1. PbSi4C5 (space group R3m, no. 160), V_Si[0] center (site 2 of 4), 30-atom supercell, referenced to the pure elements: DFT-PBE formation energy 6.51 eV
2. (11-20)-oriented Al3NPAs surface (space group P3m1, no. 156), film 5.5 angstroms in thickness: DFT-r2SCAN mean distance to the nearest neighbour 2.101 Å, distance between the film's outermost nuclei 4.543 Å, shortest distance between two atoms 1.808 Å
3. InGa5AsP2Sb3 (space group Cm): DFT-PBE density 5.010 g/cm³, mean distance to the nearest neighbour 2.512 Å, lattice constant a 14.00 Å, lattice constant b 4.228 Å, lattice constant c 11.94 Å, β of the conventional cell 115.1 °
4. Pd4GeSi3 (space group Pm, no. 6): DFT-PBEsol density 8.139 g/cm³, mean distance to the nearest neighbour 2.439 Å, lattice constant a 5.587 Å, lattice constant b 3.475 Å, lattice constant c 6.122 Å, β of the conventional cell 90.01 °
5. Al2Ga6PAs7 (space group Cm): GFN1-xTB (tight binding) longitudinal speed of sound in a polycrystal 4.556 km/s, transverse speed of sound in a polycrystal 2.525 km/s, elastic Debye temperature 293.6 K
6. Ag3BiSe3 (space group R3c, no. 161): LAK (remark: doubtful: it includes the strain energy of another functional's geometry) formation energy -0.24 eV/atom
7. (0 0 1)-oriented θ-alumina surface (space group C2/m, no. 12), film 11.0 angstroms in thickness: rigid-ion Morse (force field) surface energy 2.45 J/m2 [expt.: Al2O3 (phase not stated): mean surface energy 0.905 J/m² (face)]
8. TiSi (titanium monosilicide) (space group Cmmm, no. 65), (0 1 0) facet, film 8.4 angstroms in thickness: DFT (LDA) density of states within about 0.2 eV of the Fermi level 0.891 states/eV per atom
9. Si (silicon) (space group R-3m, no. 166), Sb_Si center, biaxial ε∥ = -2.4% on (111), doping level 1/32: DFT-PBE substitution energy 1.27 eV
10. BAs (boron arsenide) (space group P3m1, no. 156), isolated sheet, 2 layers thick: rev-vdW-DF2 electron effective mass 0.32 m_e
11. NiCu5 (space group C2/m), (100) surface, 6.1 Å film: DFT-PBEsol surface energy 1.73 J/m2
12. (1 1 0)-oriented L21 Ni2MnSn surface, film 4.3 angstroms in thickness: DFT-PBE density of states within about 0.2 eV of the Fermi level 0.795 states/eV per atom, spin polarisation near the Fermi level -15.46 %
13. ZnSe (zinc selenide), film with its surfaces parallel to the (110) planes, thickness ≈ 8 Å: revTPSS electron affinity 3.57 eV
14. (11-20)-oriented SnGeSe2 surface (space group R3m, no. 160), film 6.2 angstroms in thickness: HSE06@PBE calculated smallest direct gap 1.479 eV
15. IrCoGeSi (space group P21, no. 4): DFT-PBE lattice constant a 4.705 Å, lattice constant b 4.646 Å, lattice constant c 4.780 Å, density 11.19 g/cm³, mean distance to the nearest neighbour 2.390 Å, β of the conventional cell 90.83 °
16. (11-20)-oriented CaCuP surface (space group P63/mmc, no. 194), film 4.0 angstroms in thickness: DFT-PBEsol calculated smallest direct gap 1.019 eV